Calculated properties

gaseous AlCl2(iPr-amd)⁻ (doublet, anion of: dichloro(N,N'-diisopropylacetamidinato)aluminium) was studied in ωB97X-D3(BJ) (remark: the ion is at best metastable), where its Hirshfeld spin population on the N,N'-diisopropylacetamidinato ligand equals 0.94.